Simulation summary

Crystal; Theory; Binding energy of the lowest Q = 0 exciton [eV]; Optical gap (lowest bright exciton) [eV]; n(589 nm) with excitonic effects; observed
wurtzite boron nitride; G0W0+BSE; 0.585; 9.545; 2.187; "BN (hexagonal, P63/mmc): exciton binding energy = 130 meV, or 0.13 eV; BN (phase not stated): refractive index = 2.1 (long-wavelength electronic limit)"